Computed values

Compound	Space group	Case	Method	Remark	Result
MoC	P-6m2, No. 187	vacancy-mediated migration of Os, replacing carbon, with a carbon-site vacancy as its partner	optB86b-vdW on r2SCAN geometries	not checked against measurements; activation energies built on it missed their lab check	migration barrier (within the (001) plane) 3.15 eV; upper bound on the migration barrier (in all three dimensions) 4.47 eV; top of the highest hop in which the guest moves (above the lowest guest-vacancy pair) 3.15 eV
diffusion of the substitutional Ti–V_Ru complex along the [1-10]-axis Σ3 (112) symmetric tilt grain boundary of RuAl (CsCl type)	-	-	r2SCAN meta-GGA	not checked against measurements; the defect's lowest form includes an antisite, and might come apart	migration barrier (along [1-10]) 2.96 eV; migration barrier (along [11-1]) 3.86 eV
VN	P-6m2	Zn migration by the vacancy mechanism, on V's site, paired with a vacancy of V	r2SCAN meta-GGA	not checked against measurements; a structure wasn't relaxed in its final electronic state; activation energies built on it missed their lab check	migration barrier (within the (001) plane) 2.54 eV; upper bound on the migration barrier (in all three dimensions) 3.11 eV; top of the highest hop in which the guest moves (above the lowest guest-vacancy pair) 1.06 eV
diffusion of the interstitial N along the Σ11 (113)[1-10] symmetric tilt grain boundary in L12 Al3Sc	-	-	DFT (PBEsol)	not checked against measurements	migration barrier (along [1-10]) 1.08 eV; migration barrier (along [33-2]) 1.57 eV; migration barrier in the easiest direction minus the bulk's -0.02 eV; migration barrier in the easiest direction minus the bulk's, plus the segregation energy -0.58 eV
TiN	Fm-3m, No. 225	vacancy-mediated migration of Rh, replacing nitrogen, with a nitrogen-site vacancy as its partner	RPBE on r2SCAN geometries	not checked against measurements; activation energies built on it missed their lab check	migration barrier (in all three dimensions) 2.99 eV; top of the highest hop in which the guest moves (above the lowest guest-vacancy pair) 0.97 eV
ScAl	Pm-3m, No. 221	vacancy-mediated migration of Au, replacing scandium, with a scandium-site vacancy as its partner	optB86b-vdW on r2SCAN geometries	not checked against measurements; the whole cell distorts, so it may depend on the cell's size; an upper bound; activation energies built on it missed their lab check	migration barrier (in all three dimensions) 1.18 eV; top of the highest hop in which the guest moves (above the lowest guest-vacancy pair) 0.75 eV
Ta2C	P-3m1, No. 164	vacancy-mediated migration of Sc, replacing tantalum, with a tantalum-site vacancy as its partner	optB86b-vdW on r2SCAN geometries	not checked against measurements; activation energies built on it missed their lab check	migration barrier (within the (001) plane) 3.47 eV; upper bound on the migration barrier (in all three dimensions) 6.10 eV; top of the highest hop in which the guest moves (above the lowest guest-vacancy pair) 3.29 eV
diffusion of the interstitial C in bulk NiSi2	-	-	RPBE	the same calculation in r2SCAN missed its lab check	migration barrier 0.45 eV
Ru2Al3	I4/mmm	Sn migration by the vacancy mechanism, on Al's site, paired with a vacancy of Al	r2SCAN meta-GGA	not checked against measurements; an upper bound; activation energies built on it missed their lab check	migration barrier (within the (001) plane) 1.69 eV; upper bound on the migration barrier (in all three dimensions) 4.08 eV; top of the highest hop in which the guest moves (above the lowest guest-vacancy pair) 1.16 eV
H_i migration along the (131) twin boundary of C54-phase TiSi2	-	with a the shortest axis and c the longest	r2SCAN meta-GGA	not checked against measurements	migration barrier (along [10-1]) 0.77 eV; migration barrier (in the plane, perpendicular to [10-1]) 0.78 eV; migration barrier in the easiest direction minus the bulk's 0.38 eV; migration barrier in the easiest direction minus the bulk's, plus the segregation energy 0.10 eV
PtAl2	Fm-3m, No. 225	vacancy-mediated migration of Hf, replacing aluminum, with an aluminum-site vacancy as its partner	RPBE on r2SCAN geometries	not checked against measurements; activation energies built on it missed their lab check	migration barrier (in all three dimensions) 0.95 eV; top of the highest hop in which the guest moves (above the lowest guest-vacancy pair) 0.78 eV
NbSi2	P6222, No. 180	Ge diffusing interstitially	PBEsol on r2SCAN geometries	not checked against measurements	migration barrier (along [001]) 0.79 eV; migration barrier (in all three dimensions) 1.10 eV; solution energy at the highest saddle (against bulk Ge) 4.40 eV; energy of the true interstitial above the lowest form, where it takes a host atom's site 0.42 eV; migration barrier as a true interstitial, never resting on a host atom's site 1.56 eV